First-principles data

formula & symmetry & case & functional & remark & result \\
\hline
2H-MoSe2 (P63/mmc) with V on 12.5% of the Mo sites (2.0×10²¹ cm⁻³) & - & bulk layered crystal, periodic array of neutral dopants, at the undoped r2SCAN+rVV10 lattice, no spin-orbit coupling & LAK on r²SCAN+rVV10 geometries & the same calculation in HSE06 missed its lab check & computed change in the band gap on doping (between the host-like band edges) -0.131 eV \\
wurtzite CoO(0001) with 5.7 bridging OH per nm² (a model of cobalt's native oxide) & - & reaction OH* + Hacac → acac* + H2O (Hacac = acetylacetone (enol)), 1.40 nm² cell, gas at 10 Pa & transition-state theory on r²SCAN+rVV10 & this method missed its lab check on sticking probabilities & Arrhenius activation energy of the reaction from the adsorbed state (250 °C) 0.10 eV; log10 of the prefactor of the reaction from the adsorbed state in s⁻¹ (250 °C) 12.7; log10 of the rate constant of the reaction from the adsorbed state in s⁻¹ (250 °C) 11.7; log10 of the reverse rate constant in s⁻¹ (250 °C) 4.2; log10 of the reaction probability per collision (250 °C) 0.0 \\
EtCp/NiSi(111) (Ni/Si-terminated) & - & surface cell area 1.16 nm² & optB88-vdW//rev-vdW-DF2 & not checked against measurements & mean formation energy per adsorbate (0.9 per nm², against CH4(g) and H2(g)) 5.17 eV; mean formation energy per adsorbate (1.7 per nm², against CH4(g) and H2(g)) 5.19 eV; mean formation energy per adsorbate (2.6 per nm², against CH4(g) and H2(g)) 5.18 eV; mean formation energy per adsorbate (3.5 per nm², against CH4(g) and H2(g)) 5.78 eV; mean formation energy per adsorbate (4.3 per nm², against CH4(g) and H2(g)) 6.29 eV \\
the gas-phase dissociative ionization e⁻ + InCpMe → InCp + CH3⁺ + 2 e⁻ & - & - & r²SCAN-D4//ωB97X-D3(BJ) & not checked against measurements & thermochemical threshold energy at 0 K 10.34 eV \\
α-cristobalite SiO$_{2}$(101) bearing 4.9 single silanols per nm², after substitution of 0.6 OH per nm² by Cl & - & 1.63 nm² surface cell & r²SCAN+rVV10 & from a provisional projection & mean ICOHP of the intact back bonds to O before the modification (surface Si bonded to 1 Cl of the added atoms) -9.00 eV; mean ICOHP of the intact back bonds to O after the modification (surface Si bonded to 1 Cl of the added atoms) -8.97 eV \\
tetragonal P42/nmc Hf$_{0.5}$Zr$_{0.5}$O$_{2}$ with Sc substituting 18.8% of the cation sites and charge-compensating vacancies on 4.69% of the O sites & - & fully relaxed, single Hf$_{13}$Zr$_{13}$Sc$_{6}$O$_{61}$ SQS & r²SCAN+rVV10 & the tetragonal cell is distorted, and is tetragonal only on average; nearer to cubic than to tetragonal & mean Bader charge of Sc 2.13 e; mean Bader charge of Hf 2.73 e; mean Bader charge of Zr 2.69 e; mean Bader charge of O -1.36 e \\
HfO2/SiO2 on Si(001) (model 2) & - & model's 2 Si atoms bonded to three Si and one H in the Si in a stack & PBEsol on HSE06 geometries & atoms' shifts narrowly missed their lab check; one small model of the interface; the frozen core made Si's shifts 12% too large in test molecules & mean initial-state Si 2p binding-energy shift (relative to the mean line inside the Si) -0.17 eV; lowest initial-state Si 2p binding-energy shift (relative to the mean line inside the Si) -0.17 eV; highest initial-state Si 2p binding-energy shift (relative to the mean line inside the Si) -0.17 eV \\
[Fe(H$_{2}$O)$_{6}$]^3+ + C$_{5}$H$_{8}$NO$_{2}$^- <=> [Fe(C$_{5}$H$_{9}$NO$_{2}$)(OH)(H$_{2}$O)$_{4}$]^2+ + H$_{2}$O (aqueous) & - & ligand, in any protonation state: L-prolinate & LC-ωPBE-D3(BJ)/SMD//B3LYP-D4 with no outer waters & the same calculation in ωB97M-V/SMD missed its lab check; the method's mean absolute error on like measurements is 8.8 log units & log10 of the binding constant at 25 °C 27.0 \\
amorphous SiCN:H dielectric whose H atomic fraction is 39% (represented by Si$_{36}$N$_{22}$C$_{28}$H$_{54}$) & - & reaction Si-CH3 + CH3OH → Si-OCH3 + CH4 of one molecule with one Si-CH3 bond, for one 1.87 Å Si–C bond selected for low transition-state energy, attacked Si coordinated by 2 N and 2 C, leaving C by 3 H and 1 Si, at 109°, 110° and 114° to the breaking bond & rev-vdW-DF2 on r²SCAN+rVV10 geometries & the same calculation in r2SCAN+rVV10 missed its lab check on reaction energies; the glass is a bond-switching model & reaction energy (from the free gas and the empty glass, with the by-product removed to the gas, negative if favourable) -1.46 eV \\
Σ21 (4-21)[11-2] symmetric tilt grain boundary in CsCl-type NiAl & - & - & LAK + Landauer transport & the same calculation in r2SCAN missed its lab check on pure metals' clean boundaries & specific resistance 0.653 fΩ m²; mean electron reflection probability 40.1 %; Landauer conductance per area 0.6137 ×10¹⁵ S/m² \\
Ba5Sn3 & I4/mcm & r2SCAN structure & LAK & its Fermi surface is small, so slight doping could change this greatly & product ρλ of resistivity and mean free path (constant mean free path, along a) 142 ×10⁻¹⁶ Ω m²; product ρλ of resistivity and mean free path (constant mean free path, along c) 432 ×10⁻¹⁶ Ω m²; product ρλ of resistivity and mean free path (constant mean free path, from the conductivity's mean over directions) 183 ×10⁻¹⁶ Ω m² \\
bare Ru(0001) & - & reaction benzaldehyde → C7H5O* + H* (by C-H scission), 1.01 nm² cell & optB88-vdW//r²SCAN+rVV10 & r2SCAN+rVV10 missed its lab check on barriers & activation barrier (from the adsorbed state) 0.54 eV; transition-state energy (relative to the separated reactants) -2.53 eV \\
the transition state in the aqueous oxidation of the Si-Si bond of SiH-Si across the dimer of a nine-atom cage cut from Si(100) and capped with H (a cluster model of silicon) by peracetic acid & - & 3 further explicit waters, etchant at 1 mol/L, one-step oxidation; at this point: 2 Si-O bonds form, Si-Si breaks, O-O breaks and 4 H transfers & B3LYP-D4/C-PCM & - & Si-Si distance (bond to the leaving group) 2.485 Å; magnitude of the imaginary frequency 451 cm-1; Si-O distance (forming bond) 1.853 Å; angle between the forming bond and the bond to the leaving group 70 degrees \\
zero-bias junction of w-AlN(0001) with Ti-terminated TiN(111) on both sides & - & 12 cation planes thick, rock-salt TiN strained to fit the film, abrupt single-domain model, at the interface that the polarization points toward & r²SCAN+rVV10 & not checked against measurements; the film reconstructed here & areal density of contacts from the film's Al to the electrode's Ti 36.0 per nm²; shortest length of contacts from the film's Al to the electrode's Ti 2.88 Å; mean length of contacts from the film's Al to the electrode's Ti 2.88 Å \\
aqueous [HfF(OH)(H2O)5]²⁺ & - & distorted pentagonal bipyramidal, singlet & B3LYP-D4/C-PCM with no outer waters & - & bond length from Hf to F 1.983 Å; bond length from Hf to hydroxide 1.958 Å; shortest bond length from Hf to water 2.231 Å; longest bond length from Hf to water 2.293 Å \\
PtCl₂(CO)₂ + HCOOH → Pt(HCOO)Cl(CO)₂ + HCl TS (protolysis, gas phase) & - & on the singlet potential energy surface & ωB97X-D3(BJ) & - & Pt-Cl distance (breaking bond) 2.70 Å; Pt-Cl Mayer bond order (breaking bond) 0.35; H-O distance (breaking bond) 1.05 Å; H-O Mayer bond order (breaking bond) 0.73; Pt-O distance (forming bond) 2.13 Å; Pt-O Mayer bond order (forming bond) 0.34 \\
w-InN & - & arsenic substituting for indium, defect charge +2, conc. 1E20 cm-3, w/o free-carrier scattering, directional avg. & HSE06 (partly with r²SCAN force constants) + T-matrix and Boltzmann transport & the same calculation in r2SCAN missed its lab check on dopants that give free carriers & lattice thermal conductivity at 300 K (with only the defect's mass change) 100 W/(m K) \\
gas-phase Br⁺ formation via e⁻ + LaBr → La + Br⁺ + 2e⁻ & - & - & PBE0-D3(BJ)//ωB97X-D3(BJ) & not checked against measurements; includes a large, rough spin-orbit shift; a ground state's spin is unsure; an atom's spin-orbit lowering may be too small & thermochemical threshold energy at 0 K 16.21 eV \\
single O$_{2}$ molecule in an interstitial position in amorphous 1:5 Ga-Zn oxide & - & - & HSE06 (relaxed in HSE06) & a learned potential made the glass; not checked against measurements, and a related check on crystals missed & standard deviation over sites beside voids of the transition level (0/-2) 0.20 eV; standard deviation over sites beside voids of the transition level (-1/-2) 0.24 eV \\
anatase-type TiO$_{2}$ with Ti-site co-doping by 2 Sc and 2 Ta per 8 formula units & - & stress-free, lowest-energy arrangement identified & HSE06 on r²SCAN+rVV10 geometries & the same calculation in r2SCAN+rVV10 missed its lab check; these methods wrongly put other TiO2 phases below rutile & energy relative to the rutile phase -81.3 meV per formula unit \\
melt-quenched amorphous InGaZnO$_{4}$ (quench rate 270 K/ps) & - & O atom (bonded to 3 In and 1 Ga; 2.92 Å from the defect) at an O vacancy holding two H (charge 0; as two H on metals; the missing O was bonded to 2 In, 1 Ga and 1 Zn; nearest metals Ga at 1.8 Å, In at 2.2 Å, In at 2.3 Å, Zn at 2.3 Å and In at 3.6 Å) & r2SCAN meta-GGA & such values missed their lab check; a learned potential made the glass & quadrupole coupling C_Q of ¹⁷O 1.87 MHz; field-gradient asymmetry η 0.81 \\
Ru(C5H5)2 adsorbed on the clean Rh(111) surface & - & coverage 1.01 × 10¹⁴ cm⁻², molecular state & rev-vdW-DF2 & partly dissociated, with a bond stretched by over 18%; at best metastable, as a reacted form is lower in r2SCAN+rVV10 & shortest bond from adsorbate Ru to surface Rh 2.48 Å \\
a-InZnO (In:Zn = 1:3) & - & Zn atom (bonded to 4 O; 2.41 Å from the defect) at an O vacancy holding one H (charge -1; as H on metal; the missing O was bonded to 4 Zn; nearest metals Zn at 1.3 Å, Zn at 1.7 Å, Zn at 1.7 Å, Zn at 2.8 Å and In at 3.3 Å) & HSE06 on r²SCAN geometries & such values missed their lab check; a learned potential made the glass; it may ionize in a larger cell; metals trap two of the electrons, and in HSE06 such forms are almost never as stable as charge +1; includes a lasting rearrangement of the glass & quadrupole coupling C_Q of ⁶⁷Zn 31.4 MHz \\
gaseous Al(OiPr) & - & name: isopropoxoaluminium & ωB97M-V//ωB97X-D3(BJ) & - & ground-state spin multiplicity 1 \\
Re$_{2}$C & P6$_{3}$/mmc & cell and coordinates from the r²SCAN meta-GGA & r2SCAN meta-GGA & - & mean Fermi velocity 8.62 ×10⁵ m/s \\
layered hexagonal polymorph of GaN (kept unbuckled) with scandium on 50% of all metal sites (those of one basal plane filled before the adjacent plane is started) & - & unstrained Ga$_{24}$Sc$_{24}$N$_{48}$ supercell & HSE06 on r²SCAN+rVV10 geometries & this method missed its lab check & computed band gap (counting any defect levels) 3.2 eV \\
reaction I2* → 2 I* on Ru/Si-terminated CsCl-type RuSi(110) & - & - & harmonic transition-state theory on rev-vdW-DF2 & this method missed its lab check on barriers; no saddle, as the path falls straight to the products; a reactant or product has no intact minimum & log10 of the backward rate constant in s⁻¹ (300 °C, per site at unit coverages) 2.1 \\
anatase (TiO$_{2}$) & - & copper substituting for titanium, charge 0, spin 3/2, about C2v symmetry, nucleus: O with 1 Cu at 2.02 Å and 2 Ti at 2.10 Å, 2.02 Å from the atom with the most spin & HSE06 hybrid DFT & a lower, rearranged state exists & net p spin on the atom (in its PAW sphere) 0.814 electrons \\
one Cd atom on defect-free freestanding single-layer 1T-PtSe$_{2}$ & - & - & HSE06+rVV10 on r²SCAN+rVV10 geometries & not checked against measurements & barrier to pass through the sheet from where it lands 2.39 eV \\
NaCu$_{4}$Sb$_{2}$ & R$\bar{3}$m & cell and coordinates from the r²SCAN meta-GGA & r²SCAN + spin-orbit coupling + Boltzmann transport with a constant relaxation time & the same calculation in r2SCAN missed its lab check on Hall coefficients for a constant mean free path; the mean Hall coefficient's sign depends on the scattering that is assumed; so anisotropic that a polycrystal's value can lie far from the mean; numerically unsure, as it hardly conducts in one direction & ordinary weak-field Hall coefficient at 295 K (negative if electron-like) (field along a) -4.59 ×10⁻¹⁰ m³/C; ordinary weak-field Hall coefficient at 295 K (negative if electron-like) (field along c) 3.94 ×10⁻¹⁰ m³/C; ordinary weak-field Hall coefficient at 295 K (negative if electron-like) (averaged over directions) -1.74 ×10⁻¹⁰ m³/C \\
a-In–Ga–Zn–O with cation ratio In:Ga:Zn = 4:2:3 & - & O atom (of a hydroxyl; neighbours Zn at 1.93 Å (which has 4 O), Zn at 2.20 Å (4 O), In at 2.37 Å (3 O); H at 0.994 Å; 0.99 Å from the defect) at interstitial H (charge -1; as a hydroxyl; nearest metals Zn at 2.5 Å, Zn at 2.5 Å, In at 2.6 Å, In at 2.9 Å and In at 3.0 Å) & r2SCAN meta-GGA & not checked against measurements; a learned potential made the glass; it may ionize in a larger cell; metals trap two of the electrons, and in HSE06 such forms are almost never as stable as charge +1; without the cell's charged background, about 0.2 eV higher per unit of positive charge; with the core hole its sign may differ & initial-state O 1s binding-energy shift (relative to its element's mean in the defect-free film) 0.75 eV; initial-state O 1s binding-energy shift (relative to the same atom without the defect) 1.25 eV \\
gaseous thiophene & - & S atom (bonded to 2 C), isolated molecule & r²SCAN on r²SCAN+rVV10 geometries & - & Bader charge of S (ground state) 0.25 e; Bader charge of S (with the core hole, counting its charge) 0.05 e \\